Calculated properties

Calculations on tetragonal Y6Cd2AlIn3 (I4mm, no. 107) with HISS yield a DOS near E_F (about ±0.4 eV) of 0.447 states/eV per atom.
Experimentally, Mn3ZnN (Pm-3m) has an ordered moment of 0.617 μB (cubic, for Mn, 4.2 K, Mn I site). Calculations on antiperovskite Mn3ZnN (Pm-3m) with HSE06 yield a DOS near E_F (about ±0.4 eV) of 0.302 states/eV per atom, a spin polarization near the Fermi level of -18.95 % and a largest atomic spin magnetic moment of 3.649 Bohr magnetons.